r2SCAN meta-GGA run on CoNiPtSi3 [R3m] finished: density of states within about 0.4 eV of the Fermi level = 0.456 states/eV per atom
HSE06 hybrid DFT run on GeS4Sc6Si [Pmmn], 2/2 SL finished: density of states within about 0.4 eV of the Fermi level = 0.250 states/eV per atom
rVV10 run on U2CuAuSn2 [P-3m1], 2 + 2 superlattice finished: density of states within about 0.4 eV of the Fermi level = 1.309 states/eV per atom, spin polarisation near the Fermi level = 38.79 %, largest spin moment on one atom = 2.311 μB
r2SCAN meta-GGA run on CoGe4La2PdSi2 [P4mm], 2/2 SL finished: density of states within about 0.4 eV of the Fermi level = 0.325 states/eV per atom
r2SCAN-L run on Ir4W [I4/m] finished: density of states within about 0.4 eV of the Fermi level = 0.874 states/eV per atom
WC run on Al2Gd [P6/mmm] finished: density of states within about 0.4 eV of the Fermi level = 0.568 states/eV per atom, spin polarisation near the Fermi level = -33.64 %, largest spin moment on one atom = 7.010 μB
HSE06 hybrid DFT run on TaNb2In [P2/m], 1 + 1 superlattice finished: density of states within about 0.4 eV of the Fermi level = 0.517 states/eV per atom
vdW-DF3-opt1 run on Ir2W [C2/m] finished: density of states within about 0.4 eV of the Fermi level = 0.826 states/eV per atom
LDA (VWN) run on BSc3 [R-3m] finished: density of states within about 0.4 eV of the Fermi level = 1.462 states/eV per atom
DFT-LDA run on HfRh2AsP [P3m1], 1 + 1 superlattice finished: density of states within about 0.4 eV of the Fermi level = 0.531 states/eV per atom
optB88-vdW run on SbRh3 [Pm-3m] (remark: doubtful: the average over energy may be far from the value at the Fermi level itself, and can even change the other way) finished: density of states within about 0.4 eV of the Fermi level = 0.749 states/eV per atom
r2SCAN meta-GGA run on Mg2LiY [P4/mmm], 3 + 3 superlattice finished: density of states within about 0.4 eV of the Fermi level = 0.692 states/eV per atom